DFT results

r2SCAN run on YNi4In (F-43m, cubic) finished: B0 = 148 GPa
r2SCAN+rVV10 run on Rb2NaPuCl6 (P21/c, monoclinic) finished: distance between the nearest plutonium and chlorine atoms = 2.71 Å, distance between the nearest sodium and chlorine atoms = 2.72 Å, distance between the nearest rubidium and chlorine atoms = 3.28 Å